First-principles data

tetragonal HfCuSrO$_{4}$ in I4mm, tetragonal, at 10 GPa; GGA-PBEsol; density of states within about 0.2 eV of the Fermi level: 0.090 states/eV per atom
CdNi2Br6, sheet, +2% uniaxial strain in its plane, at right angles to a shortest lattice vector, other dimensions held; GGA-PBEsol; mean distance to the nearest neighbour: 2.543 Å; height between the outermost atoms: 3.012 Å; shortest distance from Br to its first shell of neighbours: 2.504 Å; longest distance from Br to its first shell of neighbours: 2.795 Å